Simulation summary

BiNi2AlO6 in P2_1, no. 4 by r2SCAN+U+rVV10 -> formation energy from the elements -1.66 eV per atom
ZnInAlAs2Te in Cm, no. 8 by HSE06 hybrid DFT -> calculated smallest direct band-gap energy Eg,dir 1.69 eV
Mn4Fe2GaGe in Amm2 by r2SCAN meta-GGA -> rigidity modulus 64 GPa, elastic modulus (E) 160 GPa
ZnNbF6 in P2_1, no. 4 by r2SCAN meta-GGA -> cell volume per atom 12.8 A^3/atom
TiMn8Ir5 in Cmmm by r2SCAN meta-GGA -> cell volume per atom 13.9 A^3/atom
FePd2Al3 in P-3m1, no. 164 by DFT-LDA -> formation energy from the elements -0.69 eV per atom
Eu3Dy2Si3 in P4/mbm, no. 127 by r2SCAN meta-GGA (remark: 4f moments left out; the magnetic order is undecided) -> net spin moment 2.75 μB/atom
BaTa4O11 in P6_322, no. 182 by r2SCANh -> formation energy from the elements -3.20 eV per atom
TiTaO4 in I4_1/a, no. 88 by r2SCAN+U -> net spin moment 0.00 μB/atom
SrMo2O6 in Pbcn, no. 60 by r2SCAN meta-GGA (remark: the magnetic order is undecided) -> net spin moment 0.22 μB/atom
Cd17Br32 in R-3, no. 148 by r2SCAN+rVV10 -> incompressibility 44 GPa
Mg2(BO3)(OH) in Pna2_1, no. 33 by r2SCAN+rVV10 -> rigidity modulus 74 GPa, elastic modulus (E) 183 GPa
InSe in I4/mcm, no. 140 by the RPA on a reaction (on r2SCAN's orbitals) -> RPA reaction energy for release of solid Se 1.06 eV per Se atom
ScNi in Pm-3m, no. 221 by r2SCAN meta-GGA -> rigidity modulus 50 GPa, elastic modulus (E) 130 GPa
Sr3LaNb3O12 in R3, no. 146 by r2SCANh -> calculated band gap 4.59 eV
B6P in R-3m, no. 166, (01-12) surface by r2SCAN meta-GGA -> surface energy σ 2.71 J/m^2